compound & space group & case & theory & maximum host-atom displacement Δr_max [Å] \\
\hline
Cd3S2Se & P3m1 & neutral Cd interstitial, 24-atom cell & PBE & 0.447 \\
hexagonal BN & P-6m2 & neutral native N interstitial, 36-atom host supercell & r²SCAN+rVV10 & 0.759 \\
orthorhombic Ti2SiGe & Pmmm & neutral H interstitial, 32-atom host supercell & PBE & 0.177 \\
tetragonal Zr2Al & I4/mcm & neutral C interstitial, -0.8% biaxial strain in the (001) plane, 24-atom supercell & PBEsol & 0.211 \\